Crystal & Space group & Theory & Refractive index at 589 nm at 5° to the c axis & Refractive index at 589 nm nearly normal to the bc plane & nb(589 nm) \\
\hline
monoclinic CuAcKO3 & C2/m & r2SCAN shifted to the HSE06 gap & 1.85 & 2.02 & 2.84 \\